Computed values

r²SCAN gives Mn substituting for Al at the coincidence interface of Al3Sc(111) with N-terminated wurtzite AlN(000-1) (one solute atom per 1.16 nm², matched at 4:13 surface cells, rotated by 13.9°, AlN strained by 3.2% and 3.2%) (remark: not checked against measurements; an idealized interface, with no sites tried inside the AlN) a minimum segregation energy over all sites, relative to a substitutional site in bulk Al3Sc (negative if bound) of -0.44 eV.
r²SCAN gives a Co_Al substitutional defect at the Σ3 (112)[1-10] symmetric tilt GB in Al3Sc (L1_2) (one solute atom per 1.64 nm²) (remark: not checked against measurements) a minimum segregation energy over all sites, relative to a substitutional site in bulk Al3Sc (negative if bound) of -0.21 eV.